Simulation summary

At the SCAN+rVV10 level, BaV4O6 (P4/mmm) shows a formation energy of -2.70 eV/atom. At the HSE06 level, KBiSeTe (R3m) shows a lattice constant a of 4.406 Å, a lattice constant c of 24.06 Å, a density of 5.598 g/cm³ and a mean distance to the nearest neighbour of 3.105 Å. At the r2SCAN level, MnCu4Al5 (P4/mmm) (-2.25% biaxial strain in the (100) plane) shows a calculated band gap of 0.00 eV. According to LDA+SOC, TiIrGe (Pnma) (remark: doubtful: it includes the strain energy of another functional's geometry) has a formation energy of -0.74 eV/atom.